{"formula": "TiMoS2Te2", "sg": "P-6m2", "case": "Sc substituting for Mo, 1 in 4", "xc": "r2SCAN+rVV10", "unit-cell edge length a [Å]": 3.460, "lattice parameter c [Å]": 13.08, "⟨d⟩ from the doped site to its 6 NNs [Å]": 2.581, "atomic volume change ΔΩ/Ω0 [%]": 2.280}
{"formula": "In5Ga2AlN8", "sg": "P3m1", "case": "C substituting for N (site 2 of 8), 1 in 24", "xc": "SevenNet-l3i5 (machine-learned potential)", "substitution energy E_sub [eV]": 2.39}
{"formula": "AgInSe2", "sg": "R-3m", "case": "(11-20) surface, 5.9 Å film", "xc": "PET-OMat-S (machine-learned potential)", "γ_surf [J/m2]": 0.48}
{"formula": "Ni2PdCoFe2", "sg": "C2/m", "case": "(100) surface, t_film = 7.5 Å", "xc": "PBEsol+DMFT", "computed Eg [eV]": 0.00}